DFT results

tin nickel sulfide (SnNi₃S₄) (P4̄3m) was studied in GGA-PBEsol, where its density of states within about 0.2 eV of the Fermi level equals 0.889 states/eV per atom, its shear modulus (Hill average) equals 28.92 GPa, its Young's modulus (Hill average) equals 74.87 GPa, its elastic constant C11 equals 107.5 GPa, its elastic constant C12 equals 37.34 GPa and its elastic constant C44 equals 25.41 GPa.
Within r²SCAN, yttrium carbide (YC) (P6̄m2) is found to have a density of states within about 0.2 eV of the Fermi level of 0.866 states/eV per atom, a mean Fermi velocity of 3.890 10⁵ m/s and an energy relative to the Cmcm structure of 346.6 meV/atom.
Within HISS, NbNi2Zn3 (P4/mmm) is found to have a density of states within about 0.2 eV of the Fermi level of 0.339 states/eV per atom.
CuPTe3 (Cmc21) was studied in HSE06, where its density of states within about 0.2 eV of the Fermi level equals 0.046 states/eV per atom.